Simulation summary

HSE06-D3(BJ)//r2SCAN+rVV10 run on amorphous Al2O3 with 7.2 OH/nm², PH3 adsorbed, A = 1.11 nm² per cell (remark: not checked against measurements; includes a surface proton's move; one patch of a glass that a learned potential made; the slab has a lower form) finished: molecular adsorption energy (negative if bound) = -0.59 eV
rev-vdW-DF2//r2SCAN+rVV10 run on bare W(110), (cyclopentadienyl)trimethoxohafnium adsorbed on a full inhibitor layer of acetylacetone (enol) (bound by Hacac → C5H7O2* + ½ H2; 2.7 per nm²), less one molecule per cell,, 1.48 nm² cell (remark: not checked against measurements) finished: molecular adsorption energy (negative if bound) = -1.88 eV